Computed values

We ran DFT (r2SCAN) on TbAg2In (space group Fm-3m) and found that its interband ε2 at 0.5 eV is 16, its interband ε2 at 0.75 eV is 16, its interband ε2 at 1 eV is 25, its interband ε2 at 1.25 eV is 22, its interband ε2 at 1.5 eV is 19 and its interband ε2 at 2 eV is 22.
When TiVMoMn (space group F-43m) is calculated with DFT (r2SCAN), the interband ε2 at 3 eV is 25 and the interband ε2 at 5 eV is 12.
We ran DFT (r2SCAN) on Mg3AgZn2 (space group Cmmm) and found that its interband ε2 at 3 eV is 5.7 and its interband ε2 at 5 eV is 1.6.
We ran DFT (r2SCAN) on Y7Sn3C2 (space group I4/mmm) and found that its interband ε2 at 3 eV is 11 and its interband ε2 at 5 eV is 7.0.